Task: estimate the PET-OMAD-S (machine-learned potential) result for In4GaAs3Sb2 (space group R3m) (+1% biaxial strain in the (11-20) plane) (remark: without LO-TO splitting).
Answer: highest phonon wavenumber at q = 0 (without LO–TO splitting) 213 cm^-1

Task: estimate the HSE06 result for YInCO (space group P6$_{3}$mc).
Answer: calculated minimum direct band gap 1.986 eV, m$_{h}$* (harmonic average over directions) 0.523 m₀, modulus of rigidity (Hill average) 77.50 GPa, modulus of elasticity (Hill average) 195.9 GPa, elastic stiffness c11 267.5 GPa and elastic stiffness c12 75.74 GPa

Task: estimate the PBEsol result for AlIrZn2 (space group I-4m2).
Answer: E$_{form}$ -0.38 eV/atom

Task: estimate the SevenNet-0 (machine-learned potential) result for In$_{2}$SnTe (space group I-42d).
Answer: elastic stiffness c44 11.47 GPa, Hill-averaged Poisson ratio 0.378, speed of sound (longitudinal, polycrystalline) 3.081 km s⁻¹, speed of sound (shear waves, polycrystal) 1.364 km s⁻¹ and Debye temperature from elastic constants 136.5 K